Crystal & Symmetry & Theory & Magnetic moment [μB per atom] \\
\hline
hexagonal AlCr2N & P63/mmc, #194 & hybrid DFT (HSE06) & 1.44 \\